First-principles data

1. vacuum-separated ZrO2 (100) slab containing 6 cation planes and constructed from the antipolar orthorhombic structure (space group Pbca), indices for (a, b, c) = (10.1, 5.3, 5.1) Å, 1 HF(ads) per 27 Å² on each side: r²SCAN+rVV10 (remark: not checked against measurements; sensitive to the arrangement of H; the k-mesh can miss a band edge) ionisation energy (mean of both faces) 8.18 eV, electron affinity (mean of both faces) 3.88 eV, calculated band gap (counting any surface states) 4.30 eV
2. adsorbate-free Rh (111) facet, Cl atom (in Cl2Si; bonded to Si, and to Rh of the surface; one of 2 alike) of reacted Si2Cl6 (split into 2 × Cl2Si (on Rh) and 2 × Cl (on Rh)), surface coverage 1.01 nm⁻²: r²SCAN+rVV10 (remark: other products may be lower) bond length Cl-Si 2.15 Å, bond length Cl-Rh (to the surface) 2.58 Å, height above the adsorbate-free surface's top heavy atom 2.6 Å
3. an O vacancy with added 2 H near the interface of amorphous SiO2 on amorphous InGaZnO4, 2.2 Å into the amorphous InGaZnO4 from interface 1: r2SCAN (remark: one site in one model; one charge is only metastable; the passivant doesn't stay bonded at the defect; includes a wider rearrangement of the stack; an unsure charge correction; the same calculation in HSE06 missed its lab check) transition level above valence band of amorphous InGaZnO4 (+4/+3) 3.04 eV
4. elementary step *CoH → *Co + *H on the Si-terminated (111) surface of CoSi2: harmonic transition-state theory on r²SCAN+rVV10//rev-vdW-DF2 (remark: the same calculation in rev-vdW-DF2 missed its lab check on barriers) log10 of the forward rate constant in s⁻¹ (200 °C) 13.0, log10 of the forward rate constant in s⁻¹ (300 °C) 13.1, log10 of the forward rate constant in s⁻¹ (400 °C) 13.1, log10 of the backward rate constant in s⁻¹ (300 °C, per site at unit coverages) 10.1
5. GaN (gallium nitride), N(Ga) defect, charge +1, spin 1/2, about C3v symmetry, nucleus: Ga with 4 N at 1.95 to 1.97 Å, 5.57 Å from the atom with the most spin: HSE06 (remark: the isotropic part lacks core polarization) principal ⁶⁹Ga hyperfine value (smallest in size) -2.80 MHz, principal ⁶⁹Ga hyperfine value (middle in size) -3.37 MHz, principal ⁶⁹Ga hyperfine value (largest in size) -3.37 MHz
6. silicon dangling bond with three silicon neighbors after fluorine addition, close to the interface of HfO2 with Si(001), 0.7 Å from the bottom HfO2/Si(001) interface (interface 2), on the Si side: HISS (remark: one site in one model; the site was built around H, so may be tight; a lower structure may be missing; the passivant also bonds to other atoms; not checked against measurements) binding energy (positive if bound) relative to a free F atom (charge 0 before and after) 6.21 eV, binding energy (positive if bound) relative to a free F atom (Fermi level at the VBM of Si) 6.17 eV, binding energy (positive if bound) relative to a free F atom (Fermi level at mid-gap of Si) 5.81 eV, binding energy (positive if bound) relative to a free F atom (Fermi level at the CBM of Si) 5.10 eV
7. gas-phase reaction SbH2(vinyl) → SbH2 + vinyl: a collision-limit estimate on PBE0-D3(BJ) (remark: not checked against measurements) log10 of an upper bound on the high-pressure rate constant in s⁻¹ (200 °C) -10.7, log10 of an upper bound on the high-pressure rate constant in s⁻¹ (300 °C) -5.7, log10 of an upper bound on the high-pressure rate constant in s⁻¹ (400 °C) -2.1
8. gaseous SiH(CF3)⁻, doublet, anion of: hydrido(trifluoromethyl)silicon: ωB97X-D3(BJ) zero-point energy 0.535 eV, lowest harmonic wavenumber 192 cm-1, highest harmonic wavenumber 1965 cm-1